Relaxed structures from a DFT study of Ga on Al's site next to a vacancy of Al in AlN (P63mc)

They can include metastable forms, forms that only their symmetry keeps from distorting, and reference structures, such as a clean host or a free molecule. Many lattices were held, and may come from another functional. Learned potentials proposed many of the starting structures, and made any amorphous part.

A supercell with the defect (78 Al, 1 Ga and 80 N atoms, charge -3), relaxed in r2SCAN:
159
Lattice="-12.4285 0 0 6.2142 -5.3817 9.9579 -1.5536 13.4542 0" pbc="T T T"
Al -12.427 7.173 0.001
Al -9.316 7.158 0.002
Al -1.55 9.877 0.011
Al -6.215 12.566 0.007
Al -3.087 12.553 0.012
N -7.754 -0.894 1.908
N -4.662 -0.892 1.909
N -1.574 -0.888 1.92
N -9.308 1.806 1.907
N -6.212 1.795 1.894
N -3.111 1.8 1.898
N -0.013 1.807 1.912
N -10.876 4.481 1.9
N -7.756 4.488 1.892
N -4.662 4.482 1.881
N -1.563 4.488 1.897
N -9.317 7.161 1.901
N -6.21 7.176 1.882
N -3.114 7.164 1.89
N 0 7.167 1.903
N -10.873 9.845 1.906
N -1.557 9.838 1.917
N -7.768 9.866 1.895
N -4.66 9.869 1.896
N -10.874 -0.896 2.374
Al -10.874 0.899 2.479
Al -7.775 0.891 2.485
Al -4.661 0.899 2.488
Al -1.548 0.896 2.491
Al -9.315 3.586 2.481
Al -6.212 3.583 2.479
Al -3.11 3.588 2.485
Al -0.005 3.587 2.487
Al -10.875 6.273 2.488
Al -7.759 6.277 2.486
Al -4.663 6.274 2.479
Al -1.558 6.279 2.486
Al -9.324 8.965 2.48
Al -6.213 8.972 2.476
Al -3.108 8.964 2.483
Al 0.002 8.973 2.493
Al -10.875 11.657 2.479
Al -7.771 11.663 2.487
Al -4.661 11.665 2.492
Al -1.554 11.658 2.47
N -9.249 -1.838 4.419
N -6.2 -1.796 4.388
N -3.122 -1.795 4.39
N -0.072 -1.838 4.416
N -7.764 0.898 4.394
N -4.66 0.898 4.392
N -1.558 0.903 4.399
N 1.553 0.983 4.42
N -9.313 3.606 4.382
N -6.209 3.583 4.373
N -3.109 3.59 4.385
N -0.009 3.609 4.394
N -7.757 6.279 4.379
N -4.662 6.271 4.369
N -1.557 6.28 4.383
N 1.553 6.277 4.384
N -9.311 8.954 4.374
N -6.212 8.968 4.368
N -3.118 8.952 4.377
N 0.001 8.962 4.397
Al 1.553 -0.899 4.717
Al -7.755 -0.905 4.987
Al -4.661 -0.903 4.987
Al -1.566 -0.904 4.985
Al -9.317 1.811 4.985
Al -6.214 1.794 4.982
Al -3.108 1.797 4.984
Al -0.002 1.811 4.986
Al -7.759 4.489 4.98
Al -4.666 4.486 4.983
Al -1.561 4.494 4.987
Al 1.559 4.488 4.983
Al -9.313 7.172 4.979
Al -6.207 7.18 4.99
Al -3.116 7.171 4.982
Al 0 7.173 4.985
Al -7.765 9.859 4.977
Al -4.662 9.862 4.978
Al -1.567 9.853 4.983
Al 1.568 9.853 4.987
N 1.552 -0.896 6.795
N -6.223 -3.591 6.858
N -3.092 -3.583 6.857
N 0.001 -3.602 6.882
N 3.104 -3.597 6.885
N -7.756 -0.894 6.885
N -4.659 -0.905 6.887
N -1.564 -0.889 6.884
N -6.206 1.784 6.879
N -3.111 1.796 6.881
N -0.011 1.807 6.886
N 3.116 1.797 6.883
N -7.757 4.432 6.851
N -4.666 4.474 6.859
N -1.561 4.489 6.886
N 1.558 4.487 6.884
N -9.358 7.202 6.851
N -6.164 7.204 6.856
N -3.099 7.181 6.858
N -0.005 7.168 6.878
Al 0.016 -1.788 7.416
Al 3.089 -1.785 7.417
Al 1.553 0.877 7.416
Al -6.213 -1.814 7.487
Al -3.105 -1.81 7.487
Al -7.765 0.896 7.47
Al -4.659 0.888 7.476
Al -1.556 0.899 7.47
Al -6.208 3.586 7.478
Al -3.122 3.597 7.489
Al 0 3.598 7.477
Al 3.118 3.59 7.485
Al -4.659 6.284 7.54
Al -1.569 6.288 7.49
Al 1.56 6.288 7.486
Al -6.206 8.97 7.537
Al -3.116 8.962 7.475
Al 0 8.964 7.47
Al 3.113 8.97 7.478
Ga -7.733 6.295 7.578
N -4.661 -4.272 9.322
N 0.008 -1.794 9.341
N 3.099 -1.788 9.343
N 1.548 0.885 9.34
N -4.483 6.169 9.323
N -1.545 -4.48 9.369
N 1.554 -4.476 9.371
N 4.651 -4.475 9.373
N -6.243 -1.766 9.379
N -3.077 -1.764 9.379
N -4.66 0.884 9.374
N -1.541 0.898 9.367
N 4.656 0.899 9.37
N -3.093 3.543 9.379
N -6.213 3.565 9.371
N 0.003 3.597 9.371
N 3.093 3.552 9.376
N 4.506 6.184 9.418
N -1.524 6.291 9.38
N 1.526 6.295 9.377
Al -0.007 -3.588 9.943
Al 3.112 -3.583 9.946
Al -1.537 -0.895 9.945
Al 1.551 -0.901 9.932
Al 4.648 -0.894 9.948
Al 0.008 1.8 9.937
Al 3.096 1.782 9.944
Al -1.567 4.497 9.949
Al 1.569 4.502 9.949
Al -6.188 -3.605 9.955
Al -3.132 -3.605 9.952
Al -4.661 -0.922 9.951
Al -4.663 4.511 9.953
Al -3.141 7.16 9.953
